Calculated properties

Within r²SCAN with semicore states, an O atom (bonded to 2 In and 1 Ga at 1.84 to 2.11 Å) in low-density a-InGaZnO$_4$ model with ρ = 5.24 g·cm⁻³ (undefected host, quenched structure no. 5) (remark: such values missed their lab check; a learned potential made the glass) is found to have a ¹⁷O quadrupolar coupling constant C_Q of 4.87 MHz.